Simulation summary

When the La_Hf–La_Hf pair in hafnon (HfSiO₄) (charge -1, spin 1/2, about C2h symmetry, nucleus: O with 1 Si at 1.62 Å and 2 Hf at 2.06 to 2.33 Å, 6.27 Å from the atom with the most spin, mean of 2 alike) is calculated with hybrid DFT (HSE06), the ¹⁷O isotropic hyperfine coupling constant is -2.81 MHz, the ¹⁷O anisotropic hfi parameter (A∥ − a)/2 is -3.33 MHz, the ¹⁷O quadrupole coupling constant is -2.80 MHz, the nuclear quadrupole coupling asymmetry η is 0.80, the atomic spin population (Voronoi partitioning) is 0.019 electrons and the p-orbital spin population in the atom's PAW sphere is 0.017 electrons.
We ran DD-RSH-CAM on the Moᵢ defect in ordered AlSb₀.₅As₀.₅ [P4̄m2, tetragonal] (an ordered alloy) (remark: a lower state may be missing; this method missed its lab check on levels) and found that its zero-phonon line (ZPL) for hole capture at q = 0 is 0.91 eV, its d_FC (hole capture, initial charge state 0) is 0.14 eV, its mean phonon energy ħω for hole capture at q = 0 is 34 meV, its lower bound on the Huang–Rhys factor S for hole capture in charge state 0 is 4.1, its classical energy barrier for hole capture by multiphonon emission at charge 0 is 1.05 eV and its emission peak energy for radiative hole capture in charge state 0 is 0.77 eV.
When the Mg_Hf–W_Hf pair in ordered Hf₀.₅Zr₀.₅O₂ [Pc, monoclinic] (polar orthorhombic phase, Hf and Zr in alternate (001) planes, charge -2, spin 1, about C1 symmetry, nucleus: Mg with 6 O at 2.07 to 2.30 Å, part of the defect, 3.57 Å from the atom with the most spin) is calculated with hybrid DFT (HSE06) (remark: the isotropic part lacks core polarization), the isotropic HFCC of magnesium-25 is -0.81 MHz and the b(²⁵Mg) = (A∥ − a)/2 is -0.13 MHz.
We ran r2SCAN ΔSCF on a Ga atom (neighbours O at 1.82, 1.82, 1.88 and 1.91 Å; nearest metal Ga at 2.83 Å; 2.61 Å from the defect) at interstitial H (charge +1; as a hydroxyl; nearest metals Zn at 2.4 Å, Ga at 2.6 Å, In at 2.7 Å, Ga at 2.9 Å and Ga at 3.3 Å) in a-InGaZnO (In:Ga:Zn = 1:4:1) (remark: not checked against measurements; a learned potential made the glass; without the cell's charged background, about 0.2 eV higher per unit of positive charge) and found that its XPS chemical shift ΔE_b of the Ga 2p level relative to its mean in the defect-free film is 0.34 eV.
When the reaction of adsorbed Al(CH₃)₃F with adsorbed MoF₅ to form adsorbed Al(CH₃)₂F and Mo(CH₃)F₅ on Mo(111) is calculated with RPBE//rev-vdW-DF2 (remark: only an estimate, as no saddle converged; further bonds break past the saddle), the barrier height from the separately adsorbed reactants is 2.02 eV.
When hexafluorobutadiene adsorbed on hydroxylated monoclinic HfO2(001), with 7.6 bridging OH per nm² (coverage 0.95 per nm², reacted: C4HF6 (with H from the surface, on Hf and O)) is calculated with HSE06-D3//r2SCAN+rVV10 (remark: not checked against measurements; other products may be lower), the energy change on reactive adsorption of the gas-phase molecule (negative if exothermic) is -1.46 eV.
When the Y_Ir defect in IrO₂ [P4₂/mnm, tetragonal] is calculated with RPBE on r2SCAN geometries (remark: not checked against measurements), the solution energy of Y relative to bulk Y and bulk Ir is -5.88 eV.
When the Si_Al–Va_O pair in theta-Al₂O₃ (charge 0, spin 1/2, on the Al site with 4 O at a mean 1.77 Å and the O site with 3 Al at a mean 1.79 Å, about C1 symmetry, nucleus: O with 3 Al at 1.76 to 1.86 Å, 3.36 Å from the atom with the most spin) is calculated with r2SCAN on HSE06 geometries (remark: in a test radical the isotropic part was over 25% off the all-electron value), the ¹⁷O isotropic hyperfine coupling constant is -34.1 MHz and the ¹⁷O anisotropic hfi parameter (A∥ − a)/2 is -2.70 MHz.
We ran LAK on r2SCAN geometries on an O atom (bonded to 2 In and 1 Ga; 2.78 Å from the defect) at an O vacancy holding two H (charge 0; as two H on metals; the missing O was bonded to 2 In and 2 Ga; nearest metals Ga at 1.8 Å, In at 2.3 Å, Ga at 2.5 Å, In at 2.6 Å and Ga at 3.5 Å) in amorphous In-Ga oxide (In:Ga = 3:1) (remark: such values missed their lab check; a learned potential made the glass) and found that its oxygen-17 quadrupolar coupling C_Q is 4.49 MHz.
When interstitial beryllium diffusion in rutile SnO₂ [P4₂/mnm, tetragonal] (path: the lowest for long-range travel along one line, charge +2) is calculated with DFT-PBEsol (remark: not checked against measurements), the migration energy is 0.73 eV, the migration volume (positive if pressure raises the barrier) is 0.4 Å³, the strain derivative of the migration barrier for biaxial strain in the (001) plane (tensile positive) is -41 meV/%, the minimum strain derivative of the migration barrier over orientations, uniaxial stress along [100] (tensile strain positive) is -15 meV/% and the maximum strain derivative of the migration barrier over orientations, uniaxial stress along [100] (tensile strain positive) is 0 meV/%.
We ran DFT (r2SCAN) on the Sb_Ge–Va_O pair in rutile GeO₂ [P4₂/mnm, tetragonal] (in its lowest form at each charge) (remark: not checked against measurements) and found that its defect relaxation volume in charge state +1 at E_F = E_VBM is 7.4 Å³, its relaxation volume for q = +1, E_F at the CBM is 15.6 Å³, its dE_f/dε_∥ ((001) biaxial strain, tension positive, charge state +1, E_F = E_VBM) is -175 meV/% and its slope of defect formation energy vs. tensile strain, uniaxial stress along [100], charge +1, Fermi level at the valence band edge is -46 meV/%.
We ran hybrid DFT (HSE06) on the Nb_Zr–Sc_Zr pair in monoclinic ZrO₂ (charge +1, spin 1/2, about C1 symmetry, nucleus: Zr with 7 O at 2.06 to 2.26 Å, 2.26 Å from the atom with the most spin) (remark: a lower, rearranged state exists) and found that its quadrupolar coupling constant of ⁹¹Zr is -31.8 MHz, its nuclear quadrupole coupling asymmetry η is 0.63, its atomic spin population (Voronoi partitioning) is -0.013 electrons, its s-orbital spin population in the atom's PAW sphere is -0.002 electrons, its p-orbital spin population in the atom's PAW sphere is -0.001 electrons and its N_d↑ − N_d↓ in the atom's PAW sphere is -0.010 electrons.